DFT results

Q: What does DFT-PBEsol give for LuInGa2O6 (R3) (remark: doubtful)?
A: The hole eff. mass (directional harmonic avg.) is 2.586 mₑ.

Task: estimate the GLLB-SC result for ordered K1.5Na0.5SO4 (P-3m1) (pressure: 2.5 GPa) (remark: doubtful).
Answer: hole eff. mass (directional harmonic avg.) 5.486 mₑ

Q: What does DFT (r2SCAN) give for kalsilite KAlSiO4 (P31c) (remark: doubtful)?
A: The hole eff. mass (directional harmonic avg.) is 1.893 mₑ.

Q: What does DFT-PBE give for InGaO3 (Cm) (+2% uniaxial strain along [010]) (remark: doubtful)?
A: The hole eff. mass (directional harmonic avg.) is 0.760 mₑ.

Q: What does r2SCAN+D3(BJ)-ATM give for beta-InSe (P63/mmc) (-4.5% biaxial strain in the (0001) plane)?
A: The hole eff. mass (directional harmonic avg.) is 0.356 mₑ, the ΔE vs. the undeformed cell is 35.51 meV atom⁻¹ and the mean in-plane stress σ∥ (positive = tensile) is -4.543 GPa.
When unstrained InSe (γ, R3m) is measured, the hole mass is 0.73 m_e (in the basal plane, photoluminescence).

Q: What does vdW-DF give for ordered Mg0.75Cd0.25F2 (Cmmm) (under uniaxial strain of +1.5% in the [100] direction) (remark: doubtful)?
A: The hole eff. mass (directional harmonic avg.) is 1.671 mₑ.

Task: estimate the r2SCAN+rVV10 result for HfSiO4 (P6_3mc) (remark: doubtful).
Answer: hole eff. mass (directional harmonic avg.) 2.159 mₑ

Task: estimate the DFT-PBEsol result for LaYAl2O6 (R32) (remark: doubtful).
Answer: hole eff. mass (directional harmonic avg.) 0.954 mₑ